MACE-MPA-0 (machine-learned potential) run on Zn2IrGe(0001) surface (P63/mmc), 12.3 Å thick finished: surface energy = 1.05 J/m²
r2SCAN meta-GGA run on Au3RhCa4(10-10) surface (R-3m), 4.3 Å thick (remark: doubtful) finished: density of states within about 0.2 eV of the Fermi level = 0.445 states/eV per atom
HSE12 run on Al3Ca3Si2SbO14 (P321), N_O center (next to 1 Al and 1 Si), 1 in every 42 substituted finished: theoretical widest gap near the Fermi level = 3.748 eV, theoretical gap between filled and empty levels = 3.748 eV, net spin moment of the cell = 1 μB, largest spin moment on one atom = 0.564 μB
GGA-PBEsol run on B20 RuGe (P213), Cl substituting for Ge, 25% Cl finished: net spin moment of the cell = 0.902 μB, largest spin moment on one atom = 0.209 μB
HSE12s run on Ag3Cu7 (Pmmm) finished: theoretical band gap = 0.00 eV
AM05 run on Ga2Li2SeS3 (C2) (remark: doubtful: it includes the strain energy of another functional's geometry) finished: energy of mixing from LiGaS2 and LiGaSe2 in the I-42d structure = 3.119 meV/atom
GGA-PBEsol run on Ni6HfSi4 (P-6m2), Ni_Si^0 center (9-fold site), 33-atom host supercell, chemical potentials taken from the elemental phases finished: formation energy = 3.15 eV
HSEsol run on PbCd2ZnSe4 (Cm), (010) surface, 10.6 Å film finished: theoretical smallest direct gap = 1.753 eV
GGA-PBEsol run on SnCo2Ti(110) surface (P4/mmm), 4.3 Å thick finished: largest spin moment on one atom = 0.000 μB
GGA-PBEsol run on Ga5Mg (C2/m) finished: density of states within about 0.2 eV of the Fermi level = 0.351 states/eV per atom, shear modulus (Hill average) = 8.02 GPa, Young's modulus (Hill average) = 23.01 GPa, Poisson's ratio (Hill average) = 0.434, longitudinal speed of sound in a polycrystal = 3.439 km/s, transverse speed of sound in a polycrystal = 1.178 km/s
DFT-LDA run on AgCa2 (I4/mcm), O_i^0 center, 24-atom simulation cell finished: density of states within about 0.4 eV of the Fermi level = 0.707 states/eV per atom
optB88-vdW run on Mo5VGe2 (P-4m2) finished: density of states within about 0.4 eV of the Fermi level = 0.524 states/eV per atom